Crystal; Case; Method; Remark; Result
In-Ga-Zn oxide (amorphous, 1:3:6 metal atomic ratio); "In atom (neighbours O at 2.08, 2.12, 2.14, 2.14 and 2.20 Å; nearest metal Zn at 3.24 Å; 4.13 Å from the defect) at interstitial H (charge 0; as H on metal; nearest metals Zn at 1.7 Å, Zn at 1.7 Å, Ga at 2.5 Å, Zn at 2.9 Å and In at 3.4 Å)"; LAK on r²SCAN geometries; "a learned potential made the glass; the structure isn't a minimum in HSE06; this form is never the stable one in HSE06"; "s-orbital spin population in the atom's PAW sphere -0.001 electrons; on-site p spin magnetisation within the PAW radius 0.001 electrons; d contribution to the atomic spin moment inside the PAW sphere 0.001 electrons"
InGaZnO4 in the amorphous state; "H atom (neighbours Zn at 1.71 Å (which has 4 O), In at 2.21 Å (5 O); nearest O at 2.57 and 2.63 Å) with the most spin in its sphere at interstitial H (charge 0; as H on metal; nearest metals Zn at 1.7 Å, In at 2.2 Å, Ga at 2.7 Å, Ga at 3.1 Å and Ga at 3.2 Å)"; LAK on r²SCAN geometries; "a learned potential made the glass; the structure isn't a minimum in HSE06; this form is never the stable one in HSE06"; s-orbital spin population in the atom's PAW sphere 0.176 electrons
amorphous gallium zinc oxide with an atomic Ga:Zn ratio of 1:2; "Zn atom (neighbours O at 1.95, 2.04, 2.06 and 2.08 Å; nearest metal Zn at 2.92 Å; 4.07 Å from the defect) at an O vacancy holding one H (charge 0; as H on metal; the missing O was bonded to 4 Zn; nearest metals Zn at 1.7 Å, Zn at 2.0 Å, Zn at 2.3 Å, Zn at 2.7 Å and Zn at 3.2 Å)"; r²SCAN; "a learned potential made the glass; it may ionize in a larger cell; this form is never the stable one in HSE06"; "s-orbital spin population in the atom's PAW sphere 0.002 electrons; on-site p spin magnetisation within the PAW radius 0.003 electrons; d contribution to the atomic spin moment inside the PAW sphere 0.011 electrons"
amorphous gallium zinc oxide with an atomic Ga:Zn ratio of 5:1; "O atom (neighbours Ga at 1.80 Å (which has 4 O), Ga at 1.83 Å (3 O); 2.41 Å from the defect) at an O vacancy (charge +1; the missing O was bonded to 3 Ga; nearest metals Ga at 1.8 Å, Ga at 2.1 Å, Ga at 2.6 Å, Ga at 3.1 Å and Ga at 3.1 Å)"; r²SCAN; "a learned potential made the glass; this form is never the stable one in HSE06"; "s-orbital spin population in the atom's PAW sphere 0.008 electrons; on-site p spin magnetisation within the PAW radius 0.086 electrons"
amorphous In-Ga-Zn oxide (In:Ga:Zn = 1:1:2); "O atom (neighbours Zn at 1.94 Å (which has 5 O), Zn at 1.99 Å (4 O), Ga at 2.11 Å (6 O), In at 2.15 Å (5 O); 2.35 Å from the defect) with the most spin in its sphere at interstitial H (charge 0; as H on metal; nearest metals Zn at 1.7 Å, Zn at 1.7 Å, Ga at 2.7 Å, Zn at 3.1 Å and In at 3.2 Å)"; r²SCAN; "a learned potential made the glass; the structure isn't a minimum in HSE06; this form is never the stable one in HSE06"; "s-orbital spin population in the atom's PAW sphere 0.006 electrons; on-site p spin magnetisation within the PAW radius 0.168 electrons"
In-Ga-Zn oxide (amorphous, 1:2:1 metal atomic ratio); "In atom (neighbours O at 2.09, 2.10, 2.13 and 2.22 Å; H at 2.23 Å; nearest metal Ga at 2.76 Å; 1.84 Å from the defect) at an O vacancy holding one H (charge 0; as H on metal; the missing O was bonded to 1 In, 2 Ga and 1 Zn; nearest metals Ga at 1.7 Å, In at 1.8 Å, Ga at 2.1 Å, Zn at 2.6 Å and Zn at 3.6 Å)"; LAK on r²SCAN geometries; "a learned potential made the glass; this form is never the stable one in HSE06"; "s-orbital spin population in the atom's PAW sphere 0.046 electrons; on-site p spin magnetisation within the PAW radius 0.061 electrons; d contribution to the atomic spin moment inside the PAW sphere 0.013 electrons"
In-Ga-Zn oxide (amorphous, 1:4:1 metal atomic ratio); "Ga atom (neighbours O at 1.87, 1.89 and 1.90 Å; nearest metal Ga at 3.06 Å; 1.75 Å from the defect) with the most spin in its sphere at an O vacancy (charge +1; the missing O was bonded to 1 In and 2 Ga; nearest metals Ga at 1.8 Å, Ga at 2.0 Å, In at 3.1 Å, Ga at 3.2 Å and Zn at 3.3 Å)"; HSE06 on r²SCAN geometries; "a learned potential made the glass; this form is never the stable one in HSE06"; "s-orbital spin population in the atom's PAW sphere 0.145 electrons; on-site p spin magnetisation within the PAW radius 0.113 electrons; d contribution to the atomic spin moment inside the PAW sphere 0.011 electrons"
amorphous indium zinc oxide with an atomic In:Zn ratio of 1:3; "Zn atom (neighbours O at 1.93, 1.93, 1.99 and 2.04 Å; nearest metal Zn at 2.69 Å; 2.54 Å from the defect) at interstitial H (charge 0; as H on metal; nearest metals Zn at 1.7 Å, Zn at 2.1 Å, Zn at 2.5 Å, Zn at 2.8 Å and Zn at 3.1 Å)"; HSE06 on r²SCAN geometries; "a learned potential made the glass; the structure isn't a minimum in HSE06; this form is never the stable one in HSE06"; "s-orbital spin population in the atom's PAW sphere -0.002 electrons; on-site p spin magnetisation within the PAW radius -0.002 electrons; d contribution to the atomic spin moment inside the PAW sphere 0.004 electrons"